Computed values

Calculations on a-(SnO₂)₀.₈₇₆(Al₂O₃)₀.₁₂₄ with r²SCAN+rVV10 (remark: a learned potential made the glass) yield an ion-clamped dielectric constant of 4.02 and a relative permittivity ε_r (static) of 15.9.
With r²SCAN+rVV10, we obtain for a-(SiO₂)₀.₆₆₂(Al₂O₃)₀.₂₅(ZrO₂)₀.₀₈₈ (remark: a learned potential made the glass) an ion-clamped dielectric constant of 2.49 and a relative permittivity ε_r (static) of 5.71.
With r²SCAN+rVV10, we obtain for a-(In₂O₃)₀.₄₆₅(ZnO)₀.₄₂₅(Ga₂O₃)₀.₁₁ (remark: a learned potential made the glass) an ion-clamped dielectric constant of 4.39 and a relative permittivity ε_r (static) of 16.2.
Calculations on a-(Ta₂O₅)₀.₅₈(La₂O₃)₀.₄₂ with r²SCAN+rVV10 (remark: a learned potential made the glass) yield an ion-clamped dielectric constant of 4.22 and a relative permittivity ε_r (static) of 21.9.
Calculations on amorphous Ge25Ga12Se63 with r²SCAN+rVV10 (remark: a learned potential made the glass) yield an ion-clamped dielectric constant of 6.65 and a relative permittivity ε_r (static) of 10.4.
Calculations on a-(Al₂O₃)₀.₇₅₂(La₂O₃)₀.₁₅₂(TiO₂)₀.₀₉₅ with r²SCAN+rVV10 (remark: a learned potential made the glass) yield an ion-clamped dielectric constant of 3.20 and a relative permittivity ε_r (static) of 12.3.
Calculations on a-(In₂O₃)₀.₇₈₇(SnO₂)₀.₁₄₈(Al₂O₃)₀.₀₆₅ with r²SCAN+rVV10 (remark: a learned potential made the glass) yield an ion-clamped dielectric constant of 4.40 and a relative permittivity ε_r (static) of 15.9.
With r²SCAN+rVV10, we obtain for a-(Al₂O₃)₀.₆₂₆(HfO₂)₀.₂₇₆(SrO)₀.₀₉₈ (remark: a learned potential made the glass) an ion-clamped dielectric constant of 3.13 and a relative permittivity ε_r (static) of 11.5.
With r²SCAN+rVV10, we obtain for a-(SiO₂)₀.₆₃(B₂O₃)₀.₂₀₅(P₂O₅)₀.₁₆₄ (remark: a learned potential made the glass) an ion-clamped dielectric constant of 2.21 and a relative permittivity ε_r (static) of 4.05.
Calculations on a-(TiO₂)₀.₆₂(GeO₂)₀.₂₇(ZrO₂)₀.₁₁ with r²SCAN+rVV10 (remark: a learned potential made the glass) yield an ion-clamped dielectric constant of 4.79 and a relative permittivity ε_r (static) of 21.7.
With r²SCAN+rVV10, we obtain for amorphous As16Se84 (remark: a learned potential made the glass) an ion-clamped dielectric constant of 7.69 and a relative permittivity ε_r (static) of 9.56.
With r²SCAN+rVV10, we obtain for a-Zr₀.₅₄La₀.₄₆O₁.₄₉₃N₀.₁₈₅ (remark: a learned potential made the glass) an ion-clamped dielectric constant of 4.80 and a relative permittivity ε_r (static) of 27.2.